Simulation summary

ScSbS3 in Pnma / a fit to the RPA's screening (on r2SCAN's bands) / range-separation parameter μ 1.26 Å⁻¹
triclinic YSbO$_{4}$ in P-1, #2 / a fit to the RPA's screening (on r2SCAN's bands) / range-separation parameter μ 1.43 Å⁻¹
tetragonal CuZn$_{2}$GaTe$_{4}$ in I-42m, #121 / a fit to the RPA's screening (on r2SCAN's bands) / range-separation parameter μ 1.17 Å⁻¹
orthorhombic CdAlSbSe in I2$_{1}$2$_{1}$2$_{1}$, #24 / a fit to the RPA's screening (on r2SCAN's bands) / range-separation parameter μ 1.14 Å⁻¹
scheelite lutetium orthovanadate / a fit to the RPA's screening (on r2SCAN's bands) / range-separation parameter μ 1.48 Å⁻¹
Ga2GeSe in I-42d / a fit to the RPA's screening (on r2SCAN's bands) / range-separation parameter μ 1.17 Å⁻¹
defect chalcopyrite ZnGa2Se4 in I-4 / a fit to the RPA's screening (on r2SCAN's bands) / range-separation parameter μ 1.21 Å⁻¹
orthorhombic Sc$_{2}$SeO$_{6}$ in P2$_{1}$2$_{1}$2$_{1}$, #19 / a fit to the RPA's screening (on r2SCAN's bands) / range-separation parameter μ 1.46 Å⁻¹
rhombohedral CdAlBiTe in R3m, #160 / a fit to the RPA's screening (on r2SCAN's bands) / range-separation parameter μ 1.10 Å⁻¹
monoclinic Zr$_{2}$(PO$_{4}$)$_{2}$(SeO$_{4}$) in Pc, #7 / a fit to the RPA's screening (on r2SCAN's bands) / range-separation parameter μ 1.30 Å⁻¹
trigonal GaGeO$_{3}$ in P-31m, #162 / a fit to the RPA's screening (on r2SCAN's bands) / range-separation parameter μ 1.37 Å⁻¹
monoclinic AgMgGaSe$_{3}$ in Cm, #8 / a fit to the RPA's screening (on r2SCAN's bands) / range-separation parameter μ 1.18 Å⁻¹
rhombohedral Y$_{3}$ScO$_{6}$ in R-3, #148 / a fit to the RPA's screening (on r2SCAN's bands) / range-separation parameter μ 1.40 Å⁻¹
spinel cadmium indate in Fd-3m, #227 / a fit to the RPA's screening (on r2SCAN's bands) / range-separation parameter μ 1.37 Å⁻¹
rhombohedral GaSiTe in R-3m, #166 / a fit to the RPA's screening (on r2SCAN's bands) / range-separation parameter μ 1.18 Å⁻¹
As4S10 in R3c / a fit to the RPA's screening (on r2SCAN's bands) / range-separation parameter μ 1.12 Å⁻¹
AuInTe2 in C2/c / a fit to the RPA's screening (on r2SCAN's bands) / range-separation parameter μ 1.18 Å⁻¹
monoclinic AgCdAlTe$_{3}$ in Cm, #8 / a fit to the RPA's screening (on r2SCAN's bands) / range-separation parameter μ 1.14 Å⁻¹
pyrochlore lutetium stannate / a fit to the RPA's screening (on r2SCAN's bands) / range-separation parameter μ 1.45 Å⁻¹
monoclinic Al$_{10}$Si$_{2}$O$_{19}$ in Pm, #6 / a fit to the RPA's screening (on r2SCAN's bands) / range-separation parameter μ 1.39 Å⁻¹
tetragonal ScInS$_{3}$ in I4$_{1}$/amd, #141 / a fit to the RPA's screening (on r2SCAN's bands) / range-separation parameter μ 1.25 Å⁻¹
tetragonal LiHfON in I4$_{1}$md, #109 / a fit to the RPA's screening (on r2SCAN's bands) / range-separation parameter μ 1.41 Å⁻¹
tetragonal Cd$_{4}$OF$_{6}$ in P4$_{2}$/nmc, #137 / a fit to the RPA's screening (on r2SCAN's bands) / range-separation parameter μ 1.41 Å⁻¹
Be2Si2As3P in C2 / a fit to the RPA's screening (on r2SCAN's bands) / range-separation parameter μ 1.25 Å⁻¹